First-principles data

Calculations on the monoclinic In₃Se₂S₂(010) surface in C2/m, monoclinic (d_slab = 3.9 Å) with DFT-HSE06 yield a work function of 5.57 eV.
With DFT-PBEsol, we obtain for a (101̄1) surface slab of VSn (around 8 angstroms thick, outermost tin swapped out for germanium) a work function of 4.41 eV.
Calculations on the tetragonal Sn₄S₅(001) surface in I4/m, tetragonal (d_slab = 11.1 Å) with DFT-r2SCAN yield a work function of 4.71 eV.
With DFT-HSE06, we obtain for the trigonal Co₂Ag(101̄0) surface in P3̄m1, trigonal (d_slab = 4.5 Å) a work function of 4.31 eV.
With BLYP, we obtain for the (10-10) surface of Ba6NiCu in P-31c (13.2 Å film) a work function of 0.67 eV.
With r²SCAN+SOC, we obtain for the (110) surface of MnP-type PdGe in Pnma (4.5 Å film) a work function of 4.75 eV.
With HSE03, we obtain for the monoclinic Sc₅HfN₆(010) surface in C2/m, monoclinic (d_slab = 4.7 Å) a work function of 2.56 eV.
With DFT-r2SCAN, we obtain for the orthorhombic Rh₃Ni(110) surface in Pmmm, orthorhombic (d_slab = 8.6 Å) a work function of 5.14 eV.
With DFT-PBEsol, we obtain for the orthorhombic MgPdAu₆(110) surface in Fmmm, orthorhombic (d_slab = 4.7 Å) a work function of 5.17 eV.
Calculations on the tetragonal CaCoPdGe₂(100) surface in I4̄m2, tetragonal (d_slab = 4.1 Å) with DFT-r2SCAN (remark: doubtful) yield a work function of 4.12 eV.
Calculations on the (11-20) surface of Hf4AuGeN2 in P-6m2 (6.4 Å film) with DFT-HSE06 yield a work function of 3.59 eV.
With r²SCAN+D3(BJ), we obtain for the tetragonal Sr₂MgIn₂(100) surface in P4/mbm, tetragonal (d_slab = 11.9 Å) a work function of 2.55 eV.
With DFT-HSE06, we obtain for the (11-20) surface of Sc4Ru2ZnGa in R-3m (4.6 Å film) a work function of 3.21 eV.
With DFT-PBEsol, we obtain for a (100) surface slab of CoSe₂ (around 9 angstroms thick, outermost selenium swapped out for tellurium) a work function of 4.64 eV.
Calculations on the (10-11) surface of Ti4Mo3 in R-3m (11.3 Å film) with r²SCAN+SOC yield a work function of 3.20 eV.
Calculations on the tetragonal PtAu₈(001) surface in I4/mmm, tetragonal (d_slab = 8.1 Å) with DFT-r2SCAN yield a work function of 5.13 eV.